Calculated properties

| crystal | symmetry | functional | result |
|---|---|---|---|
| CaYB$_{12}$ | P4/mmm | r²SCAN | unscreened free-electron (Drude) plasma energy 3.95 eV; lowest principal unscreened plasma frequency 3.29 eV; lowest volume plasmon energy E$_{p}$ 1.53 eV; spectral width of the transmission window above the plasmon 0.91 eV; solar absorptance of an opaque sample 59 %; visible light transmittance of a 10 nm film 81 % |
| ordered Zr$_{0.5}$Ti$_{0.5}$Fe$_{2}$ | F$\bar{4}$3m | r²SCAN | formation energy -0.21 eV/atom |
| La$_{2}$IrCu$_{3}$Sn$_{4}$ | P$\bar{4}$m2 | r²SCAN | ρ 8.70 g/cm^3 |
| CeCdAsO | P4/nmm | r²SCAN | avg. Bader charge (Ce) 2.01 e; avg. Bader charge (Cd) 0.42 e; avg. Bader charge (As) -1.09 e; avg. Bader charge (O) -1.34 e |
| Ni$_{2}$Ge | Pmmn | r²SCAN | elastic shear modulus 58.1 GPa; E 157 GPa; transverse contraction ratio 0.35; ρ 8.96 g/cm^3; inverse volume compressibility 165 GPa; universal anisotropy index (5G_V/G$_{R}$ + K$_{V}$/K$_{R}$ − 6) 1.4 |
| Li$_{2}$PbNpCl$_{8}$ | P$\bar{1}$ | HSE | calculated band gap 2.93 eV |
| LaPd$_{3}$PtB | P6/mmm | r²SCAN | average volume of lanthanum atoms by Bader partitioning 20.5 Å^3; average volume of palladium atoms by Bader partitioning 16.8 Å^3; average volume of platinum atoms by Bader partitioning 20.9 Å^3; average volume of boron atoms by Bader partitioning 7.4 Å^3 |
| UCo$_{5}$ | R$\bar{3}$m | r²SCAN | total magnetic moment per atom 0.82 μ_B/atom |